First-principles data

BaAlSiH (#156) / r2SCAN+rVV10 / magnetization M: 0.00 μB per atom